| Compound | Case | Functional | Remark | Result |
|---|---|---|---|---|
| clean TiN(100) surface | reaction [C4H10O3P]* + Ru(chd)(CO)3 → [C4H10O3P]Ru(chd)(CO)2* + CO (Ru(chd)(CO)3 = tricarbonyl(1,3-cyclohexadiene)ruthenium) at a full inhibitor layer of butylphosphonic acid (bound by BuPO3H2 → PC4H10O3* + ½ H2; 5.6 per nm²), in-plane cell area 1.78 nm² | rev-vdW-DF2//r2SCAN+rVV10 | not checked against measurements; from a constrained structure, not a true saddle; its electronic state is in doubt | ETS − EIS, with the adsorbed state as initial state (IS) 8.42 eV |
| amorphous Si3N4 functionalized with NH2 (4.3/nm²) and NH (4.3/nm²) | etch step (*N)3Si(NH2) + H2O(g) → (*N)2Si(NH2)(OH) + *NH (H2O breaking the Si-N back bond), Si site, reactant r(Si-N) = 1.72, 1.75, 1.77, 1.77 Å, rupture of the 1.77 Å bond, A_cell = 1.16 nm² | rev-vdW-DF2//r2SCAN+rVV10 | r2SCAN+rVV10 missed its lab check on barriers; a lower path may exist; its edge-sharing tetrahedra may be unusually reactive; one patch of a glass that a learned potential made; one site of one small amorphous model; the surface is metastable, as it has a lower form | E(TS) − E(adsorbed reactants) 2.27 eV; ΔE‡ measured from the separated reactants 1.60 eV; ΔE‡_rev 0.77 eV |
| amorphous HfO2 surface with an OH density of 6.7 nm⁻² | reaction O-H* + HfCp2Me2 → O-Hf(C5H5)Me2* + CpH (HfCp2Me2 = bis(cyclopentadienyl)dimethylhafnium), in-plane cell area 1.19 nm² | rev-vdW-DF2//r2SCAN+rVV10 | r2SCAN+rVV10 missed its lab check on barriers; one patch of a glass that a learned potential made | ETS − EIS, with the adsorbed state as initial state (IS) 1.24 eV; transition-state energy referenced to the reactants at infinite separation 0.23 eV |
| Rh(111) with its terrace covered by 4.0 F per nm² | etch step *RhF2 + *F → RhF3(g) (the Rh is an adatom, and takes F from the terrace), 0.99 nm² slab cell | r2SCAN+rVV10 | not checked against measurements; its electronic state is in doubt; r2SCAN+rVV10's magnetism here may be an artefact | reaction barrier 0.37 eV; reverse reaction barrier with an intermediate as the initial state 0.16 eV |
| pristine Mo(110) surface | reaction Cu(acac)2 → Cu(acac)* + acac* (dissociative adsorption), in-plane supercell area 1.12 nm² | rev-vdW-DF2//r2SCAN+rVV10 | r2SCAN+rVV10 missed its lab check on barriers; a higher saddle may lie on the way; a lower path may exist; crowded by its periodic images; the saddle covers only a later part of the step; the saddle may be that of another motion | activation barrier relative to the start of the reaction pathway 0.04 eV; apparent barrier referenced to separated reactants -5.12 eV; backward reaction barrier 0.61 eV |
| amorphous TiO2 surface with an OH density of 4.1 nm⁻² | reaction O-H* + Ru(EtCp)(NC4H4) → O-Ru(NC4H4)* + EtCpH (Ru(EtCp)(NC4H4) = (ethylcyclopentadienyl)(pyrrolyl)ruthenium), in-plane cell area 1.46 nm² | HSE06-D3(BJ)//r2SCAN+rVV10 | r2SCAN+rVV10 missed its lab check on barriers; one patch of a glass that a learned potential made; the saddle may be that of another motion | ETS − EIS, with the adsorbed state as initial state (IS) 2.11 eV; transition-state energy referenced to the reactants at infinite separation 0.20 eV |
| F-terminated α-cristobalite SiO2(101) (4.9 F nm⁻²) | etch step (*O)2SiF2 + COF2(g) → (*O)SiF3 + *OCOF (COF2 breaking the Si-O back bond; once the site has reacted with 1 HF), A_cell = 1.63 nm² | RPBE//r2SCAN+rVV10 | r2SCAN+rVV10 missed its lab check on barriers | E(TS) − E(adsorbed reactants) 2.24 eV; ΔE‡ measured from the separated reactants 2.45 eV; ΔE‡_rev 1.74 eV; overall activation energy (maximum energy increase from any state to any subsequent state) 2.45 eV |
| Si0.5Ge0.5(100)-(2×1), with one Cl on each dimer atom | etch step (*Ge)SiCl3 → *GeCl + SiCl2(g) (SiCl2 leaving; once the site has reacted with 2 Cl2), at the Si that starts bonded to Cl at 2.07, Cl at 2.07, Cl at 2.08, Cl at 2.69 and Ge at 2.55 Å, whose 2.07 Å bond breaks, whose 2.55 Å bond breaks, 1.22 nm² cell | rev-vdW-DF2//r2SCAN+rVV10 | r2SCAN+rVV10 missed its lab check on barriers; includes the strain of a crowded layer; one random arrangement of the alloy | activation energy Ea 0.96 eV |
| amorphous Si2N2O with 1.7 × 10¹⁴ NH2/cm², 3.4 × 10¹⁴ OH/cm² and 3.4 × 10¹⁴ NH/cm² | etch step (*NH)(*O)SiF2 + HF(g) → (*O)SiF3···*NH2 (HF adding across the Si-N back bond; once the site has reacted with 1 HF), 1.18 nm² cell, at the silicon atom that initially has bonds of 1.58 and 1.60 Å to fluorine, 1.62 Å to oxygen and 1.68 Å to nitrogen | r2SCAN+rVV10 | this method missed its lab check on barriers; a higher saddle may lie on the way; its edge-sharing tetrahedra may be unusually reactive; one patch of a glass that a learned potential made; one site of one small amorphous model; the surface is metastable, as it has a lower form | E(TS) − E(adsorbed reactants) 1.23 eV; ΔE‡ measured from the separated reactants 0.40 eV; ΔE‡_rev 0.90 eV |
| chlorine-terminated Si(001)-2×1 surface with one carbon atom just beneath the reaction site | reaction GeH4(g) + Cl* → H* + GeH3Cl(g) (exchange with a surface group; the two bonds swap partners) at a surface Si atom, in-plane supercell area 2.36 nm² | RPBE//r2SCAN+rVV10 | not checked against measurements | surface reaction barrier from the adsorbed reactant, E_act 2.08 eV; apparent barrier referenced to separated reactants 2.16 eV; ΔE‡_rev (adsorbed products) 2.15 eV; energetic span δE, max(Ej − Ei) with state j after state i, desorption included 2.16 eV |
| Br-covered Si(001)-2×1 | reaction H(g) + Br* → HBr(g) (abstraction by a radical) at a surface Si atom, 2.36 nm² cell | HSE06-D3(BJ)//r2SCAN+rVV10 | r2SCAN+rVV10 missed its lab check on barriers | surface reaction barrier from the adsorbed reactant, E_act 0.19 eV; apparent barrier referenced to separated reactants 0.15 eV; ΔE‡_rev (adsorbed products) 0.74 eV; energetic span δE, max(Ej − Ei) with state j after state i, desorption included 0.34 eV |
| amorphous HfF4 | ligand transfer F* + SiHCl(CH3)2 → Cl* + SiHF(CH3)2, which hands Cl to a top Hf atom (originally bonded to 6 F), 1.39 nm² cell | rev-vdW-DF2//r2SCAN+rVV10 | r2SCAN+rVV10 missed its lab check on barriers; one site of one small amorphous model | forward activation barrier starting from the adsorbed reactant 0.57 eV; energy of the TS referenced to the separated reactants -0.12 eV; barrier for the reverse step, starting from the adsorbed products 0.66 eV; highest overall barrier between any state and a later state, with the desorption step counted 0.64 eV |
| a-SiCN:H with 21 at.% H (modeled as Si46N32C26H28) | reaction Si-C + H2O → Si-OH + H-C of one molecule with one Si-C bond, mean of representative bonds, n = 3 | PBE0-D3(BJ) on r2SCAN+rVV10 geometries | barely checked against measurements; the glass is a bond-switching model; this glass's gap and easiest reactions may be those of defects; probably about 0.2 eV too low, to judge by coupled cluster on molecules; many such bonds gave no path; at some sites it includes the molecule's move from another atom, where it may react more easily | Ea (from the molecule's lowest state next to the bond) 1.41 eV |
| Cu(100) with its terrace covered by 1.0 H per nm² | etch step *Cu + *H → CuH(g) (the Cu is an adatom, and takes H from the terrace), 1.01 nm² slab cell | r2SCAN+rVV10 | not checked against measurements; a higher saddle may lie on the way | reaction barrier 0.22 eV; barrier for the reverse step, starting from the adsorbed products 0.08 eV; highest overall barrier between any state and a later state, with the desorption step counted 3.17 eV |
| bare monoclinic ZrO2(-111) | reaction SiMe3(NMe2) → SiMe3* + NMe2* (dissociative adsorption), 1.33 nm² cell | HSE06-D3(BJ)//r2SCAN+rVV10 | r2SCAN+rVV10 missed its lab check on barriers; a lower path may exist | surface reaction barrier from the adsorbed reactant, E_act 0.96 eV; apparent barrier referenced to separated reactants -0.52 eV; backward reaction barrier 0.59 eV; overall activation energy, largest rise from any state to a later one 0.96 eV |
| OH/H-terminated GaN(10-10) (one OH per surface Ga, one H per surface N) | etch step *Ga + *NH + HCl(g) + H2O(g) → *Ga-Cl + *NH-H + H2O(g) (HCl splitting its H-Cl bond over Ga and NH, with H2O as the proton's relay), A_cell = 0.99 nm² | rev-vdW-DF2//r2SCAN+rVV10 | not checked against measurements | E(TS) − E(adsorbed reactants) 1.61 eV; ΔE‡ measured from the separated reactants 0.66 eV; ΔE‡_rev (adsorbed products → TS) 0.16 eV; maximum energy increase from any state to any later state along the reaction path, counting desorption 1.92 eV |
| hydrogen-covered germanium (001) 2×1 surface | reaction SiH4(g) + H* → SiH3* + H2(g) (exchange with a surface group; the molecule's Si atom gives one of its own H atoms to the leaving group, and takes the surface's) at a surface Ge atom, in-plane supercell area 2.56 nm² | r2SCAN+rVV10 | not checked against measurements | surface reaction barrier from the adsorbed reactant, E_act 2.40 eV; apparent barrier referenced to separated reactants 2.19 eV; ΔE‡_rev (adsorbed products) 2.51 eV; energetic span δE, max(Ej − Ei) with state j after state i, desorption included 2.40 eV |
| a-SiCN:H with 39 at.% H (modeled as Si36N22C28H54) | reaction Si-N + HBr → Si-Br + H-N of one molecule with one Si-N bond, one site chosen for a low-lying TS, bond length 1.76 Å, attacked Si neighbors: 1 H + 1 N + 2 C, leaving N neighbors: 3 Si, angles to the bond: 112°, 128° | r2SCAN+rVV10 | barely checked against measurements; the glass is a bond-switching model; probably about 0.2 eV too low, to judge by coupled cluster on molecules; the molecule is no longer intact at the start; a higher saddle may lie on the way | Ea (from the molecule's lowest state next to the bond) 0.77 eV |